Simulation summary

AlOs (Pm-3m), V_Os-V_Al divacancy
functional: RPBE + transition-state theory with r2SCAN vibrations
remark: the same calculation in r2SCAN missed its lab check on diffusion in compounds; its lowest form is 2 × Os vacancy plus Os on Al's site; a lower path may exist; uses lower magnetic states in which it wasn't relaxed; an unusually large prefactor, for which the harmonic approximation is untested
log10 of the defect's own diffusion coefficient in cm²/s at 300 °C: -24.3

single Pd vacancy at the mixed Pd/Si-terminated Pd2Si(10-10) surface (Fe2P type), most stable termination, unreconstructed
functional: PBEsol + transition-state theory with r2SCAN vibrations
remark: the same calculation in r2SCAN missed its lab check on pure metals' adatoms; the vibrations may not be converged with the k-points; a lower path may exist; the crystal distorts easily, so it may depend on the cell; may be far off, as the crystal is nearly unstable
log10 of the defect's own diffusion coefficient in cm²/s at 300 °C (across [001]): -14.1
log10 of the surface mass-transport diffusivity δD in cm³/s at 100 °C (across [001], stoichiometric crystal): -36.2
log10 of the surface mass-transport diffusivity δD in cm³/s at 300 °C (across [001], stoichiometric crystal): -27.0
log10 of the surface mass-transport diffusivity δD in cm³/s at 400 °C (across [001], stoichiometric crystal): -24.5

Pt2Si (I4/mmm), silicon vacancy (VSi)
functional: r2SCAN + transition-state theory with r2SCAN vibrations
remark: this method missed its lab check on diffusion in compounds; a lower path may exist
log10 of the defect's own diffusion coefficient in cm²/s at 300 °C (in the basal plane): -27.1

Mo3Si (Pm-3n), V_Mo-V_Si divacancy
functional: PBEsol + transition-state theory with r2SCAN vibrations
remark: the same calculation in r2SCAN missed its lab check on diffusion in compounds
log10 of the defect's own diffusion coefficient in cm²/s at 300 °C: -17.8

aluminum vacancy on the Al/Zr-terminated (100) surface of Cu3Au-type Zr3Al, top atoms rearranged into the most stable geometry found in the bulk-terminated surface cell
functional: r2SCAN + transition-state theory with r2SCAN vibrations
remark: this method missed its lab check on pure metals' adatoms; uses lower magnetic states in which it wasn't relaxed
log10 of the defect's own diffusion coefficient in cm²/s at 300 °C: -15.7
log10 of the surface mass-transport diffusivity δD in cm³/s at 100 °C (stoichiometric crystal): -46.2
log10 of the surface mass-transport diffusivity δD in cm³/s at 300 °C (stoichiometric crystal): -33.1
log10 of the surface mass-transport diffusivity δD in cm³/s at 400 °C (stoichiometric crystal): -29.5

the Al adatom on Al/Mo-terminated A15 Mo3Al(100), ideal cut, lowest-energy termination
functional: RPBE + transition-state theory with r2SCAN vibrations
remark: the same calculation in r2SCAN missed its lab check on pure metals' adatoms; this ideal face wouldn't be stable in equilibrium
log10 of the defect's own diffusion coefficient in cm²/s at 300 °C (along the slower of two perpendicular surface axes): -11.5

LaSi2 (I41/amd), La_Si-V_Si pair
functional: RPBE + transition-state theory with r2SCAN vibrations
remark: the same calculation in r2SCAN missed its lab check on diffusion in compounds
log10 of the defect's own diffusion coefficient in cm²/s at 300 °C (in the basal plane): -22.5

Ir atom adsorbed on the mixed Ir–Si termination of MnP-type IrSi(010), ideal bulk-truncated surface
functional: PBEsol + transition-state theory with r2SCAN vibrations
remark: the same calculation in r2SCAN missed its lab check on pure metals' adatoms; the perfect crystal would probably distort at 0 K; this ideal face wouldn't be stable in equilibrium; the crystal distorts easily, so it may depend on the cell
log10 of the defect's own diffusion coefficient in cm²/s at 300 °C (along [100]): -14.5